[transition-state theory on ωB97M(2)//PBE0-D3(BJ)] the gas-phase reaction AlMe2(StBu) → AlMe2(SH) + Me2C=CH2 (remark: not checked against measurements): log10 of the high-pressure-limit rate constant in s⁻¹ at 200 °C = -12.5, log10 of the high-pressure-limit rate constant in s⁻¹ at 300 °C = -7.8, log10 of the high-pressure-limit rate constant in s⁻¹ at 400 °C = -4.5
[r2SCAN + spin-orbit coupling] Hg2 Sr1 (space group P6/mmm, #191), after r2SCAN structural relaxation (remark: the lattice has imaginary phonons at 295 K in one or more functionals): ballistic conductance per unit area across the (0001) plane = 0.367 ×10¹⁵ S/m², ballistic conductance per unit area across the (10-10) plane = 0.401 ×10¹⁵ S/m², ballistic conductance per unit area across the (11-20) plane = 0.392 ×10¹⁵ S/m², ballistic conductance per unit area across the (10-11) plane = 0.436 ×10¹⁵ S/m²
[r2SCAN+rVV10] free-standing ZrO2 slab (parent phase: polar orthorhombic Pca21, orientation: (100), cation layers: 6), top and bottom surfaces each with 1 adsorbed H2O per 26 Å² cell, polar direction c (remark: not checked against measurements): ΔE vs. bulk m-phase (P21/c) and free H2O at 0 K = 174.4 meV per cation, energy of the parent bulk crystal relative to the bulk monoclinic (P21/c) phase = 34.8 meV per cation
[r2SCAN+rVV10] a free-standing (110) film of 10 cation layers cut from rock salt (Fm-3m) MgO, 2×2 cell, with 1 × (3 O replaced by 2 N) on each face per 50 Å² cell (remark: not checked against measurements): mean Bader charge of the cations in cation layer 1, counted inward from the surface and averaged over the two faces = 1.62 e, mean Bader charge of the cations in cation layer 2, counted inward from the surface and averaged over the two faces = 1.64 e, mean Bader charge of the cations in cation layer 3, counted inward from the surface and averaged over the two faces = 1.66 e, mean Bader charge of the cations in cation layer 4, counted inward from the surface and averaged over the two faces = 1.67 e, mean Bader charge of the cations in cation layer 5, counted inward from the surface and averaged over the two faces = 1.67 e
[r2SCAN+rVV10] monoclinic Hf0.5Zr0.5O2 (P21/c) alloyed with Ce at 6.25% of the metal sites, fully relaxed Hf15Zr15Ce2O64 supercell, one special quasi-random structure: lattice parameter β of the monoclinic cell = 99.0 degrees, volume per cation = 35.16 Å^3
[RPBE//rev-vdW-DF2] elementary step NH3* + F* → NH2* + HF* on Mo(321): E_TS − E_IS, with the reactants adsorbed separately as the initial state = 1.17 eV
[RPBE//rev-vdW-DF2] CH2NCH adsorbed on CoAl(110) exposing both Al and Co atoms (remark: the same calculation in rev-vdW-DF2 missed its lab check): reaction energy to form it from the gases CH4, NH3 and H2 = 3.48 eV
[scalar-relativistic r2SCAN] two-atom system of uncharged B and Hg in free space, most stable electronic state found within the spin-unrestricted approach: net unpaired electron count at an internuclear distance of 0.5 Å = 1, net unpaired electron count at an internuclear distance of 0.6 Å = 3, net unpaired electron count at an internuclear distance of 0.7 Å = 1, net unpaired electron count at an internuclear distance of 0.8 Å = 1, net unpaired electron count at an internuclear distance of 0.9 Å = 1, net unpaired electron count at an internuclear distance of 1 Å = 1